Simulation summary

Crystal, Space group, Theory, Remark, Energy of mixing from BaV2O6 and PbV2O6 in the C222 structure [meV/atom]
BaPb2V6O18, C2, MS2, doubtful: it includes the strain energy of another functional's geometry, -0.867